Simulation summary

Ar trapped at a vacancy of Ir in IrSi [Pnma] was studied in r²SCAN (remark: not checked against measurements; the small cell strains the interstitial, raising its energy), where its log10 of the vacancies per host atom needed to trap half of the Ar (100 °C) equals -29.4, its log10 of the vacancies per host atom needed to trap half of the Ar (400 °C) equals -16.4 and its log10 of the vacancies per host atom needed to trap half of the Ar (800 °C) equals -10.3.